Calculated properties

GGA-PBE predicts that ordered CoGe0.5Si0.5 in P21 (uniaxially strained by +1% along [010], zero transverse strain) has a calculated energy band gap of 0.0 eV.
PET-OMAD-S (machine-learned potential) gives ordered SnS1.5Se0.5 in Imm2 ([100] axis strained uniaxially by -2.4%) a ΔE vs. the undeformed cell of 3.346 meV/atom and a uniaxial stress (tension positive) of -1.897 GPa.